Computed values

We ran scalar-relativistic r2SCAN on an isolated pair of neutral H and Zn atoms (lowest electronic state found, spin-unrestricted) and found that its expectation value of S² (0.25 Å apart) is 0.76, its expectation value of S² (0.3 Å apart) is 0.76, its expectation value of S² (0.35 Å apart) is 0.76, its expectation value of S² (0.4 Å apart) is 0.76, its expectation value of S² (0.45 Å apart) is 0.76 and its expectation value of S² (0.5 Å apart) is 0.76.
We ran scalar-relativistic r2SCAN on an isolated neutral Al–Ta atom pair (lowest electronic state found, spin-unrestricted) and found that its expectation value of S² (0.25 Å apart) is 2.04, its expectation value of S² (0.3 Å apart) is 2.04, its expectation value of S² (0.35 Å apart) is 2.02, its expectation value of S² (0.4 Å apart) is 2.02, its expectation value of S² (0.45 Å apart) is 2.00 and its expectation value of S² (0.5 Å apart) is 6.00.
We ran scalar-relativistic r2SCAN on an isolated neutral Mo–Ag atom pair (lowest electronic state found, spin-unrestricted) and found that its expectation value of S² (0.3 Å apart) is 3.77, its expectation value of S² (0.35 Å apart) is 3.76, its expectation value of S² (0.4 Å apart) is 0.81, its expectation value of S² (0.45 Å apart) is 3.89, its expectation value of S² (0.5 Å apart) is 8.78 and its expectation value of S² (0.6 Å apart) is 3.81.
When an isolated neutral B–Na atom pair (lowest electronic state found, spin-unrestricted) is calculated with scalar-relativistic r2SCAN, the expectation value of S² (0.6 Å apart) is 2.00, the expectation value of S² (0.7 Å apart) is 2.01, the expectation value of S² (0.8 Å apart) is 2.01, the expectation value of S² (0.9 Å apart) is 2.02, the expectation value of S² (1 Å apart) is 2.02 and the expectation value of S² (1.1 Å apart) is 2.03.
We ran scalar-relativistic r2SCAN on an isolated pair of neutral O and Rh atoms (lowest electronic state found, spin-unrestricted) and found that its expectation value of S² (1 Å apart) is 0.75, its expectation value of S² (1.1 Å apart) is 3.75, its expectation value of S² (1.2 Å apart) is 3.75, its expectation value of S² (1.3 Å apart) is 3.75, its expectation value of S² (1.4 Å apart) is 3.75 and its expectation value of S² (1.5 Å apart) is 3.76.
When an isolated pair of neutral K and Xe atoms (lowest electronic state found, spin-unrestricted) is calculated with scalar-relativistic r2SCAN, the expectation value of S² (2 Å apart) is 0.75, the expectation value of S² (2.2 Å apart) is 0.75, the expectation value of S² (2.4 Å apart) is 0.75, the expectation value of S² (2.6 Å apart) is 0.75, the expectation value of S² (2.8 Å apart) is 0.75 and the expectation value of S² (3 Å apart) is 0.75.
We ran scalar-relativistic r2SCAN on an isolated neutral As–La atom pair (lowest electronic state found, spin-unrestricted) and found that its expectation value of S² (0.7 Å apart) is 6.02, its expectation value of S² (0.8 Å apart) is 2.01, its expectation value of S² (0.9 Å apart) is 2.01, its expectation value of S² (1 Å apart) is 2.01, its expectation value of S² (1.1 Å apart) is 2.00 and its expectation value of S² (1.2 Å apart) is 2.00.
We ran scalar-relativistic r2SCAN on an isolated neutral Sr–Au atom pair (lowest electronic state found, spin-unrestricted) and found that its expectation value of S² (0.35 Å apart) is 3.76, its expectation value of S² (0.4 Å apart) is 3.76, its expectation value of S² (0.45 Å apart) is 3.76, its expectation value of S² (0.5 Å apart) is 3.76, its expectation value of S² (0.6 Å apart) is 3.76 and its expectation value of S² (0.7 Å apart) is 3.75.
We ran scalar-relativistic r2SCAN on an isolated neutral Te–Pb atom pair (lowest electronic state found, spin-unrestricted) and found that its expectation value of S² (1.5 Å apart) is 0.00, its expectation value of S² (1.6 Å apart) is 0.00, its expectation value of S² (1.8 Å apart) is 0.00, its expectation value of S² (2 Å apart) is 0.00, its expectation value of S² (2.2 Å apart) is 0.00 and its expectation value of S² (2.4 Å apart) is 0.00.
When an isolated neutral P–Ar atom pair (lowest electronic state found, spin-unrestricted) is calculated with scalar-relativistic r2SCAN, the expectation value of S² (1 Å apart) is 0.76, the expectation value of S² (1.1 Å apart) is 0.76, the expectation value of S² (1.2 Å apart) is 0.76, the expectation value of S² (1.3 Å apart) is 0.76, the expectation value of S² (1.4 Å apart) is 0.76 and the expectation value of S² (1.5 Å apart) is 0.76.
When an isolated neutral Ar–Sr atom pair (lowest electronic state found, spin-unrestricted) is calculated with scalar-relativistic r2SCAN, the expectation value of S² (2 Å apart) is 0.00, the expectation value of S² (2.2 Å apart) is 0.00, the expectation value of S² (2.4 Å apart) is 0.00, the expectation value of S² (2.6 Å apart) is 0.00, the expectation value of S² (2.8 Å apart) is 0.00 and the expectation value of S² (3 Å apart) is 0.00.
We ran scalar-relativistic r2SCAN on an isolated neutral Co–Sr atom pair (lowest electronic state found, spin-unrestricted) and found that its expectation value of S² (2 Å apart) is 1.00 and its expectation value of S² (2.2 Å apart) is 1.15.
We ran scalar-relativistic r2SCAN on an isolated neutral Ru–Re atom pair (lowest electronic state found, spin-unrestricted) and found that its expectation value of S² (0.8 Å apart) is 4.21, its expectation value of S² (0.9 Å apart) is 3.91, its expectation value of S² (1 Å apart) is 3.85, its expectation value of S² (1.1 Å apart) is 3.76, its expectation value of S² (1.2 Å apart) is 3.76 and its expectation value of S² (1.3 Å apart) is 3.76.
When an isolated neutral S–Ar atom pair (lowest electronic state found, spin-unrestricted) is calculated with scalar-relativistic r2SCAN, the expectation value of S² (0.15 Å apart) is 2.00, the expectation value of S² (0.2 Å apart) is 2.00, the expectation value of S² (0.25 Å apart) is 2.00, the expectation value of S² (0.3 Å apart) is 2.00, the expectation value of S² (0.35 Å apart) is 0.00 and the expectation value of S² (0.4 Å apart) is 0.00.
We ran scalar-relativistic r2SCAN on an isolated neutral Y–Tl atom pair (lowest electronic state found, spin-unrestricted) and found that its expectation value of S² (1.4 Å apart) is 2.01, its expectation value of S² (1.5 Å apart) is 2.01, its expectation value of S² (1.6 Å apart) is 2.01, its expectation value of S² (1.8 Å apart) is 2.01, its expectation value of S² (2 Å apart) is 2.02 and its expectation value of S² (2.2 Å apart) is 2.50.
We ran scalar-relativistic r2SCAN on an isolated neutral O–Os atom pair (lowest electronic state found, spin-unrestricted) and found that its expectation value of S² (0.2 Å apart) is 2.02, its expectation value of S² (0.25 Å apart) is 2.02, its expectation value of S² (0.3 Å apart) is 2.04, its expectation value of S² (0.35 Å apart) is 2.03, its expectation value of S² (0.4 Å apart) is 2.02 and its expectation value of S² (0.45 Å apart) is 2.02.